{"compound": "P63/mmc Ti3Al(10-10) on P21/c ZrO2(110)", "method": "r2SCAN+rVV10", "shortest distance across the interface [Å]": 2.00, "interface dipole potential step ΔV [eV]": 0.65}
{"compound": "P-6m2 WC(10-10) on Fd-3m CoAl2O4(100)", "method": "r2SCAN+rVV10", "shortest distance across the interface [Å]": 1.44, "interface dipole potential step ΔV [eV]": 0.01}
{"compound": "I41/amd Zr9S2(101) on P3121 GeO2(10-10)", "method": "r2SCAN+rVV10", "shortest distance across the interface [Å]": 2.00, "interface dipole potential step ΔV [eV]": -2.64}
{"compound": "tetragonal Pt₃Ge(101) deposited on trigonal BaMg₂Sb₂(0001)", "method": "r2SCAN+rVV10", "shortest distance across the interface [Å]": 2.58, "interface dipole potential step ΔV [eV]": 1.83}
{"compound": "Fm-3m PaN(110) on Pnma LaLuO3(001)", "method": "r2SCAN+rVV10", "shortest distance across the interface [Å]": 2.15, "interface dipole potential step ΔV [eV]": 1.01}
{"compound": "tetragonal V₃B₂(110) deposited on rhombohedral RbNdS₂(10-14)", "method": "r2SCAN+rVV10", "shortest distance across the interface [Å]": 2.35, "interface dipole potential step ΔV [eV]": 2.57}
{"compound": "cubic NdSe(100) deposited on cubic ZnS(110)", "method": "r2SCAN+rVV10", "shortest distance across the interface [Å]": 2.81, "interface dipole potential step ΔV [eV]": -1.56}
{"compound": "P63mc GaN(10-10) on P41212 SiO2(001)", "method": "r2SCAN+rVV10", "shortest distance across the interface [Å]": 1.75, "interface dipole potential step ΔV [eV]": -3.53}
{"compound": "cubic HfN(100) deposited on rhombohedral KTbS₂(10-11)", "method": "r2SCAN+rVV10", "shortest distance across the interface [Å]": 2.61, "interface dipole potential step ΔV [eV]": -0.01}
{"compound": "R-3m LiRhO2(10-14) on P4mm PbTiO3(210)", "method": "r2SCAN+rVV10", "shortest distance across the interface [Å]": 1.94, "interface dipole potential step ΔV [eV]": -0.42}
{"compound": "α-Al(110) deposited on orthorhombic Sc₂Te₃(001)", "method": "r2SCAN+rVV10", "shortest distance across the interface [Å]": 2.73, "interface dipole potential step ΔV [eV]": -0.56}
{"compound": "tetragonal Co₂B(110) deposited on monoclinic ZrO₂(11-1)", "method": "r2SCAN+rVV10", "shortest distance across the interface [Å]": 1.89, "interface dipole potential step ΔV [eV]": 0.62}
{"compound": "Pm-3m Ni3Ge(110) on F-43m ScPdSb(110)", "method": "r2SCAN+rVV10", "shortest distance across the interface [Å]": 2.45, "interface dipole potential step ΔV [eV]": 0.06}
{"compound": "Im-3m Na(111) on Pmn21 AgCu2PS4(110)", "method": "r2SCAN+rVV10", "shortest distance across the interface [Å]": 2.73, "interface dipole potential step ΔV [eV]": -1.04}
{"compound": "cubic AuZn(110) deposited on trigonal GeO₂(10-10)", "method": "r2SCAN+rVV10", "shortest distance across the interface [Å]": 1.94}
{"compound": "monoclinic Ni₃Sn₄(001) deposited on monoclinic SrNb₂O₆(011)", "method": "r2SCAN+rVV10", "shortest distance across the interface [Å]": 1.93, "interface dipole potential step ΔV [eV]": 1.24}
{"compound": "rhombohedral SrSn₂As₂(0001) deposited on tetragonal Cu₂WS₄(001)", "method": "r2SCAN+rVV10", "shortest distance across the interface [Å]": 3.41, "interface dipole potential step ΔV [eV]": -0.42}
{"compound": "β-WP₂(010) deposited on stannite Ag₂ZnSnS₄(103)", "method": "r2SCAN+rVV10", "shortest distance across the interface [Å]": 2.06, "interface dipole potential step ΔV [eV]": -0.08}
{"compound": "Fm-3m TaC(100) on Pbca HfO2(010)", "method": "r2SCAN+rVV10", "shortest distance across the interface [Å]": 2.04, "interface dipole potential step ΔV [eV]": -1.52}
{"compound": "cubic ScPt₃(111) deposited on trigonal SrMg₂N₂(0001)", "method": "r2SCAN+rVV10", "shortest distance across the interface [Å]": 2.06, "interface dipole potential step ΔV [eV]": 2.11}
{"compound": "cubic LaMg(111) deposited on orthorhombic SrZnO₂(001)", "method": "r2SCAN+rVV10", "shortest distance across the interface [Å]": 1.91, "interface dipole potential step ΔV [eV]": 0.24}
{"compound": "tetragonal Dy₂O₂Te(101) deposited on cubic Si(111)", "method": "r2SCAN+rVV10", "shortest distance across the interface [Å]": 1.72}
{"compound": "Pnnm CuSe2(010) on C2/c Ta2O5(100)", "method": "r2SCAN+rVV10", "shortest distance across the interface [Å]": 2.94, "interface dipole potential step ΔV [eV]": -0.56}
{"compound": "cubic La(100) deposited on trigonal Pr₂O₂Se(01-11)", "method": "r2SCAN+rVV10", "shortest distance across the interface [Å]": 2.32, "interface dipole potential step ΔV [eV]": 0.42}